crystal & symmetry & system & theory & minimum H–P interatomic distance in charge state +1 [Å] & minimum H–Al interatomic distance in charge state -1 [Å] \\
\hline
cubic indium aluminum phosphide (InAl$_3$P$_4$) & #215 & H$_{\mathrm{i}}$, alloy with an ordered atomic arrangement & DFT-HSE06 & 1.44 & 1.92 \\